{"compound": "GaV5Ge2", "space_group": "I4/mcm", "method": "SOGGA", "density of states within about 0.4 eV of the Fermi energy [states/eV per atom]": 0.846}
{"compound": "Ga2Ba5Sb", "space_group": "Fmmm", "method": "r2SCAN", "density of states within about 0.4 eV of the Fermi energy [states/eV per atom]": 0.859}